DFT results

Calculations on an isolated pair of neutral V and Cd atoms (lowest electronic state found, positive if the Cd end is positive) with scalar-relativistic r2SCAN yield a dipole moment at a separation of 0.6 Å of -3.28 D, a dipole moment at a separation of 0.7 Å of -2.73 D, a dipole moment at a separation of 0.8 Å of -2.60 D, a dipole moment at a separation of 0.9 Å of -2.91 D, a dipole moment at a separation of 1 Å of -3.45 D and a dipole moment at a separation of 1.1 Å of -4.06 D.

With scalar-relativistic r2SCAN, we obtain for an isolated neutral B–Zn atom pair (positive sign corresponds to δ+ on Zn, lowest electronic state obtained) a dipole moment at a separation of 1.4 Å of 1.74 D, a dipole moment at a separation of 1.5 Å of 1.94 D, a dipole moment at a separation of 1.6 Å of 2.12 D, a dipole moment at a separation of 1.8 Å of 1.37 D and a dipole moment at a separation of 2 Å of 1.48 D.

Calculations on an isolated neutral Ge–Kr atom pair (positive sign corresponds to δ+ on Kr, lowest electronic state obtained) with scalar-relativistic r2SCAN yield a dipole moment at a separation of 1.2 Å of 4.40 D, a dipole moment at a separation of 1.3 Å of 4.56 D, a dipole moment at a separation of 1.4 Å of 4.65 D, a dipole moment at a separation of 1.5 Å of 4.66 D, a dipole moment at a separation of 1.6 Å of 4.59 D and a dipole moment at a separation of 1.8 Å of 4.23 D.

With PBE0-D3(BJ), we obtain for gaseous CBr2 a molecular dipole moment of 1.11 D, an energy of the highest occupied molecular orbital of -7.37 eV, a calculated HOMO-LUMO separation of 3.90 eV, a zero point energy of 8.7 kJ/mol, a standard entropy S° at 298 K of 289 J/(mol K) and a harmonic frequency of the mode with the highest IR intensity of 676 1/cm.

With ωB97X-D3(BJ), we obtain for gaseous Hf(N(SiH3)2)(CH3O)2Cp an electric dipole moment of 2.88 D.

Calculations on gaseous AuCl(PF3) with PBE0-D3(BJ) yield a molecular dipole moment of 4.15 D, an energy of the highest occupied molecular orbital of -8.21 eV, a calculated HOMO-LUMO separation of 6.49 eV, a zero point energy of 31.7 kJ/mol, a standard entropy S° at 298 K of 365 J/(mol K) and a harmonic frequency of the mode with the highest IR intensity of 931 1/cm.

With rev-vdW-DF2, we obtain for gaseous HfBr4 (from the crystal with space group Pa-3, 8 formula units per primitive cell, hypothetical packing copied from the Ti analogue) an electric dipole moment of 0.00 D, a lowest harmonic vibrational frequency of 62 1/cm and an average Hf-Br bond distance of 2.453 Å.

With PBE0-D3(BJ), we obtain for gaseous SiF3(NiPr2) a molecular dipole moment of 3.24 D, an energy of the highest occupied molecular orbital of -7.07 eV, a calculated HOMO-LUMO separation of 6.77 eV, a zero point energy of 540.0 kJ/mol, a standard entropy S° at 298 K of 481 J/(mol K) and a harmonic frequency of the mode with the highest IR intensity of 945 1/cm.